Compound; Symmetry; Case; Method; Remark; Result
Mg2CaAs2; P-3m1; Mg_i center; r²SCAN with HSE06 band edges; further charges may be stable; "transition level ε(2+/1+) measured from the VBM 1.80 eV; transition level ε(2+/1+) measured down from the CBM 0.11 eV; transition level ε(1+/0) measured from the VBM 1.88 eV; transition level ε(1+/0) measured down from the CBM 0.03 eV"
CdMgO2; R-3m; H_i center; HSE06; -; "transition level ε(1+/0) measured from the VBM 2.92 eV; transition level ε(1+/0) measured down from the CBM 0.02 eV"